Ge$_{4}$TeSe$_{3}$ in R-3m was studied in PET-OMAD-S (machine-learned potential) (remark: doubtful: it includes the strain energy of another functional's geometry), where its energy of mixing ΔE$_{mix}$ (reference states: GeTe and GeSe, both in space group R-3m) equals 4.829 meV atom⁻¹. Ge$_{4}$Te$_{3}$Se in R-3m was studied in DFT-LDA (remark: doubtful: it includes the strain energy of another functional's geometry), where its energy of mixing ΔE$_{mix}$ (reference states: GeTe and GeSe, both in space group R-3m) equals 7.664 meV atom⁻¹.